Computed values

wurtzite GaN, (Vac(Ga)–Fe(Ga)) defect complex, ground-state configuration in each charge state | hybrid DFT (HSE06) (remark: the spin is unsure; not checked against measurements) | relaxation volume in charge state +1 with the Fermi level at the valence band maximum: 6.9 Å³ | Ω_rel for q = +1 with E_F at the conduction-band minimum: 13.0 Å³ | gradient of formation energy against tensile biaxial strain, (001) plane, charge +1, p-type limit (E_F at VBM): -156 meV/% | strain derivative of the defect formation energy for uniaxial stress along [100] (tensile strain positive), charge state +1, E_F at the VBM, minimum over defect orientations: -56 meV/% | formation energy change per unit tensile strain under [100] uniaxial stress, highest value over orientations, q = +1, E_F at the valence band maximum: -47 meV/%
4H-CSi (#186), (Mg(Si)–Be(Si)) defect complex, ground-state configuration in each charge state | DD-r²SCAN (remark: the spin is unsure; not checked against measurements) | relaxation volume in charge state -1 with the Fermi level at the valence band maximum: 6.6 Å³ | Ω_rel for q = -1 with E_F at the conduction-band minimum: 6.1 Å³ | gradient of formation energy against tensile biaxial strain, (001) plane, charge -1, p-type limit (E_F at VBM): -67 meV/% | strain derivative of the defect formation energy for uniaxial stress along [100] (tensile strain positive), charge state -1, E_F at the VBM, minimum over defect orientations: -65 meV/% | formation energy change per unit tensile strain under [100] uniaxial stress, highest value over orientations, q = -1, E_F at the valence band maximum: 26 meV/%
diamond-cubic Ge (Fd-3m), Bi on Ge's site, in its lowest form at each charge | hybrid DFT (HSE06) | relaxation volume in charge state +1 with the Fermi level at the valence band maximum: 17.1 Å³ | Ω_rel for q = +1 with E_F at the conduction-band minimum: 25.2 Å³ | gradient of formation energy against tensile biaxial strain, (001) plane, charge +1, p-type limit (E_F at VBM): -100 meV/% | rate of change of formation energy with axial tensile strain, stress applied along [110] only, charge +1, electron chemical potential at the valence band maximum: -49 meV/%
c-Si, (Vac(Si)–Bi(Si)) defect complex, ground-state configuration in each charge state | DFT (r2SCAN) (remark: the spin is unsure) | relaxation volume in charge state +1 with the Fermi level at the valence band maximum: 1.7 Å³ | Ω_rel for q = +1 with E_F at the conduction-band minimum: -1.1 Å³ | lowest (most negative or least positive) strain derivative of the formation energy among defect orientations, (001) biaxial tension, charge state +1, Fermi level at the valence band maximum: -15 meV/% | upper bound over defect orientations of the formation energy change per unit tensile biaxial strain in the (001) plane, charge +1, Fermi level at VBM: -9 meV/% | strain derivative of the defect formation energy for uniaxial stress along [110] (tensile strain positive), charge state +1, E_F at the VBM, minimum over defect orientations: -63 meV/% | formation energy change per unit tensile strain under [110] uniaxial stress, highest value over orientations, q = +1, E_F at the valence band maximum: 54 meV/%
zinc-blende GaAs (F-43m), Rh on Ga's site, in its lowest form at each charge | DD-r²SCAN | relaxation volume in charge state -1 with the Fermi level at the valence band maximum: -0.3 Å³ | Ω_rel for q = -1 with E_F at the conduction-band minimum: -18.6 Å³ | gradient of formation energy against tensile biaxial strain, (001) plane, charge -1, p-type limit (E_F at VBM): 2 meV/% | rate of change of formation energy with axial tensile strain, stress applied along [110] only, charge -1, electron chemical potential at the valence band maximum: 1 meV/%
alpha-Al₂O₃ (#167), (La(Al)–C(O)) defect complex, ground-state configuration in each charge state | hybrid DFT (HSE06) (remark: not checked against measurements) | relaxation volume in charge state 0: 22.3 Å³ | formation energy sensitivity to equibiaxial tensile strain in the (001) plane for the defect with charge 0, ∂E_form/∂ε: -593 meV/% | dE_f/dε for uniaxial stress ∥ [100] (ε > 0 in tension, q = 0, min. over orientations): -318 meV/% | dE_f/dε for uniaxial stress ∥ [100] (ε > 0 in tension, q = 0, max. over orientations): -101 meV/%
rutile SnO2 (P42/mnm), F on O's site next to In on Sn's site, in its lowest form at each charge | hybrid DFT (HSE06) (remark: not checked against measurements) | relaxation volume in charge state +1 with the Fermi level at the valence band maximum: 5.8 Å³ | Ω_rel for q = +1 with E_F at the conduction-band minimum: 14.6 Å³
beta-Ga2O3 (C2/m), Zn on Ga's site next to Zr on Ga's site, in its lowest form at each charge | DFT (r2SCAN) (remark: not checked against measurements) | relaxation volume in charge state +1 with the Fermi level at the valence band maximum: 11.1 Å³ | Ω_rel for q = +1 with E_F at the conduction-band minimum: 18.4 Å³
intermetallic ZrAl (#63), (Vac(Zr)–Nᵢ) defect complex, in a hole beside the vacant site | DFT (r2SCAN) (remark: another form has nearly the same energy) | point-defect relaxation volume from a 192-site supercell calculation: -4.8 Å³ | nearest defect atom–Al distance: 2.02 angstrom | d(N–vac): 3.72 angstrom
hexagonal La₂O₃ (#164), (Vac(O)–Zr(La)) defect complex, ground-state configuration in each charge state | hybrid DFT (HSE06) (remark: an unsure charge correction; not checked against measurements) | relaxation volume in charge state +3 with the Fermi level at the valence band maximum: -1.9 Å³ | Ω_rel for q = +3 with E_F at the conduction-band minimum: 0.7 Å³
wurtzite AlN, (Zn(Al)–Be(Al)) defect complex, ground-state configuration in each charge state | DD-r²SCAN (remark: not checked against measurements) | relaxation volume in charge state -1 with the Fermi level at the valence band maximum: 0.2 Å³ | Ω_rel for q = -1 with E_F at the conduction-band minimum: -6.8 Å³ | gradient of formation energy against tensile biaxial strain, (001) plane, charge -1, p-type limit (E_F at VBM): -140 meV/% | strain derivative of the defect formation energy for uniaxial stress along [100] (tensile strain positive), charge state -1, E_F at the VBM, minimum over defect orientations: -51 meV/% | formation energy change per unit tensile strain under [100] uniaxial stress, highest value over orientations, q = -1, E_F at the valence band maximum: -47 meV/%
α-quartz O₂Si (#154), (Ge(Si)–C(O)) defect complex, ground-state configuration in each charge state | hybrid DFT (HSE06) (remark: not checked against measurements) | relaxation volume in charge state -2 with the Fermi level at the valence band maximum: 8.3 Å³ | Ω_rel for q = -2 with E_F at the conduction-band minimum: -25.3 Å³ | gradient of formation energy against tensile biaxial strain, (001) plane, charge -2, p-type limit (E_F at VBM): -38 meV/% | strain derivative of the defect formation energy for uniaxial stress along [100] (tensile strain positive), charge state -2, E_F at the VBM, minimum over defect orientations: -39 meV/% | formation energy change per unit tensile strain under [100] uniaxial stress, highest value over orientations, q = -2, E_F at the valence band maximum: 9 meV/%
B4 OZn, (Sn(Zn)–Cu(Zn)) defect complex, ground-state configuration in each charge state | hybrid DFT (HSE06) (remark: not checked against measurements) | relaxation volume in charge state +1 with the Fermi level at the valence band maximum: 12.5 Å³ | Ω_rel for q = +1 with E_F at the conduction-band minimum: 15.1 Å³ | gradient of formation energy against tensile biaxial strain, (001) plane, charge +1, p-type limit (E_F at VBM): -216 meV/% | strain derivative of the defect formation energy for uniaxial stress along [100] (tensile strain positive), charge state +1, E_F at the VBM, minimum over defect orientations: -74 meV/% | formation energy change per unit tensile strain under [100] uniaxial stress, highest value over orientations, q = +1, E_F at the valence band maximum: -54 meV/%
ordered Hf₀.₅Zr₀.₅O₂ (#7), (W(Hf)–Sc(Hf)) defect complex, ordered alloy, lowest-energy configuration for each charge state | hybrid DFT (HSE06) (remark: not checked against measurements) | relaxation volume in charge state -1 with the Fermi level at the valence band maximum: -1.9 Å³ | Ω_rel for q = -1 with E_F at the conduction-band minimum: -3.7 Å³
NbSi₂ (niobium silicide) (#180), Cᵢ, lowest-energy site, C coordinated by 4 Si | DFT (r2SCAN) (remark: rough, from a coarse k-mesh) | V_rel: 3.6 Å³
rhombohedral AlLaO₃ (#167), Mn(Al), ground-state configuration in each charge state | hybrid DFT (HSE06) (remark: rough, as the host's stress is far from linear; not checked against measurements) | relaxation volume in charge state 0: 6.2 Å³
bixbyite In2O3 (Ia-3), Mg on In's site next to a vacancy of In, in its lowest form at each charge | DD-r²SCAN (remark: the pair may not be bound; not checked against measurements) | relaxation volume in charge state -3 with the Fermi level at the valence band maximum: 4.9 Å³ | Ω_rel for q = -3 with E_F at the conduction-band minimum: -12.1 Å³
ZnTe (zinc telluride) (#216), Oᵢ, most stable configuration on the diffusion path | hybrid DFT (HSE06) (remark: not checked against measurements) | relaxation volume in charge state -2 with the Fermi level at the valence band maximum: 10.6 Å³ | Ω_rel for q = -2 with E_F at the conduction-band minimum: -24.4 Å³
TaB2 (P6/mmm), interstitial F, most stable site, F next to 1 B | DFT (r2SCAN) (remark: the real crystal is probably full of vacancies, unlike this ideal one; rough, from a coarse k-mesh) | V_rel: 13.2 Å³
m-HfO₂, (Vac(O)–La(Hf)) defect complex, ground-state configuration in each charge state | hybrid DFT (HSE06) (remark: not checked against measurements) | relaxation volume in charge state -1 with the Fermi level at the valence band maximum: 9.5 Å³ | Ω_rel for q = -1 with E_F at the conduction-band minimum: 9.4 Å³ | gradient of formation energy against tensile biaxial strain, (001) plane, charge -1, p-type limit (E_F at VBM): -202 meV/% | rate of change of formation energy with axial tensile strain, stress applied along [100] only, charge -1, electron chemical potential at the valence band maximum: -86 meV/%
argutite (GeO₂), (Sb(Ge)–Al(Ge)) defect complex, ground-state configuration in each charge state | DD-r²SCAN (remark: not checked against measurements) | relaxation volume in charge state 0: 5.6 Å³ | formation energy sensitivity to equibiaxial tensile strain in the (001) plane for the defect with charge 0, ∂E_form/∂ε: -105 meV/% | slope of defect formation energy vs. axial tensile strain, uniaxial stress in the [100] direction, q = 0: -27 meV/%
zinc-blende Si₀.₅Ge₀.₅, Tc(Si), ordered alloy, lowest-energy configuration for each charge state | hybrid DFT (HSE06) (remark: not checked against measurements) | relaxation volume in charge state -1 with the Fermi level at the valence band maximum: 1.9 Å³ | Ω_rel for q = -1 with E_F at the conduction-band minimum: 4.7 Å³ | gradient of formation energy against tensile biaxial strain, (001) plane, charge -1, p-type limit (E_F at VBM): -13 meV/% | rate of change of formation energy with axial tensile strain, stress applied along [110] only, charge -1, electron chemical potential at the valence band maximum: -6 meV/%
monoclinic O₂Zr (#14), (Sc(Zr)–F(O)) defect complex, ground-state configuration in each charge state | DFT (r2SCAN) (remark: not checked against measurements) | relaxation volume in charge state 0: -0.3 Å³ | formation energy sensitivity to equibiaxial tensile strain in the (001) plane for the defect with charge 0, ∂E_form/∂ε: 18 meV/% | slope of defect formation energy vs. axial tensile strain, uniaxial stress in the [100] direction, q = 0: -7 meV/%
wurtzite BeO (#186), (Vac(Be)–Ga(Be)) defect complex, most stable configuration on the diffusion path | DFT (r2SCAN) (remark: a rival form or path lies close; not checked against measurements) | relaxation volume in charge state -1 with the Fermi level at the valence band maximum: 10.5 Å³ | Ω_rel for q = -1 with E_F at the conduction-band minimum: 2.6 Å³
WC (tungsten carbide) (#187), Pᵢ, most stable configuration, P on the site of a displaced C atom, 6 W and 9 C neighboring P, host C left off lattice positions | DFT (r2SCAN) (remark: rough, from a coarse k-mesh) | V_rel: 16.7 Å³
cubic O₃Y₂ (#206), (Zr(Y)–Si(Y)) defect complex, ground-state configuration in each charge state | DFT (r2SCAN) (remark: not checked against measurements) | relaxation volume in charge state 0: -9.3 Å³ | lower bound over defect orientations of the formation energy change per unit tensile biaxial strain in the (001) plane, defect charge 0: 20 meV/% | (dE_f/dε_∥)_max over orientations, (001) biaxial strain, tension positive, q = 0: 130 meV/% | dE_f/dε for uniaxial stress ∥ [110] (ε > 0 in tension, q = 0, min. over orientations): -43 meV/% | dE_f/dε for uniaxial stress ∥ [110] (ε > 0 in tension, q = 0, max. over orientations): 126 meV/%
HfSiO4 (I41/amd), Si on Hf's site next to Ti on Hf's site, in its lowest form at each charge | hybrid DFT (HSE06) (remark: not checked against measurements) | relaxation volume in charge state +1 with the Fermi level at the valence band maximum: -16.1 Å³ | Ω_rel for q = +1 with E_F at the conduction-band minimum: -12.1 Å³
zinc-blende AlAs (#216), Fe(Al), ground-state configuration in each charge state | DD-r²SCAN (remark: not checked against measurements) | relaxation volume in charge state 0: -0.1 Å³ | formation energy sensitivity to equibiaxial tensile strain in the (001) plane for the defect with charge 0, ∂E_form/∂ε: 1 meV/% | slope of defect formation energy vs. axial tensile strain, uniaxial stress in the [110] direction, q = 0: 0 meV/%
Al (#225), Arᵢ, most stable site: Ar substituting for Al with the Al atom pushed out, Ar with 15 Al neighbours, Al atoms relaxed off their lattice sites | DFT (r2SCAN) (remark: rough, from a coarse k-mesh) | V_rel: 48.5 Å³
zinc-blende GaP, (Vac(Ga)–Sc(Ga)) defect complex, most stable configuration on the diffusion path | DFT (PBEsol) (remark: a rival form or path lies close; not checked against measurements) | relaxation volume in charge state -3 with the Fermi level at the valence band maximum: -7.2 Å³ | Ω_rel for q = -3 with E_F at the conduction-band minimum: 2.9 Å³
zinc-blende InP, Pt(In), ground-state configuration in each charge state | DFT (r2SCAN) (remark: the spin is unsure) | relaxation volume in charge state +1 with the Fermi level at the valence band maximum: -13.0 Å³ | Ω_rel for q = +1 with E_F at the conduction-band minimum: 0.7 Å³ | lowest (most negative or least positive) strain derivative of the formation energy among defect orientations, (001) biaxial tension, charge state +1, Fermi level at the valence band maximum: -12 meV/% | upper bound over defect orientations of the formation energy change per unit tensile biaxial strain in the (001) plane, charge +1, Fermi level at VBM: 82 meV/% | strain derivative of the defect formation energy for uniaxial stress along [110] (tensile strain positive), charge state +1, E_F at the VBM, minimum over defect orientations: -6 meV/% | formation energy change per unit tensile strain under [110] uniaxial stress, highest value over orientations, q = +1, E_F at the valence band maximum: 40 meV/%
WC-type NTa, (Vac(Ta)–Ni(Ta)) defect complex, most stable configuration on the diffusion path | DFT (PBEsol) (remark: a rival form or path lies close; not checked against measurements) | V_rel: -4.3 Å³